[HSE] wurtzite GaN, complex of an iron atom occupying a gallium lattice site and a nitrogen vacancy (FeGa–VN), charge +2, spin 2, about Cs symmetry, nucleus: Ga with 4 N at 1.94 to 1.96 Å, 3.2 Å from the atom with the most spin, mean of 2 alike (remark: the sign means little, as η is near 1): e²qQ/h for ⁶⁹Ga = 5.94 MHz, EFG asymmetry (Vxx − Vyy)/Vzz = 0.95